SnO in #31, +3.6% [001]/[100] shear strain by HSE06@PBE → theoretical E_gap 2.00 eV; vs expt.: unstrained SnO (P4/nmm): band gap = 0.7 eV (indirect, optical absorption)
Pt4SiGe3 in #6, under biaxial strain of +3% in the (100) plane by DFT (PBEsol) → DOS within ~0.2 eV of E_F 0.324 states/eV per atom, strain energy per atom 17.76 meV atom⁻¹, average in-plane stress (tensile positive) 5.844 GPa